{"formula": "Zn₂Sn₂GeO₈", "sg": "C2", "xc": "MACE-MPA-0+D3(BJ) (machine-learned potential)", "remark": "doubtful: the cell and its end members may not have kept one structure", "energy of mixing ΔE_mix (reference states: Zn₂Ge₃O₈ and Zn₂Sn₃O₈, both in space group C2/m) [meV per atom]": 14.74}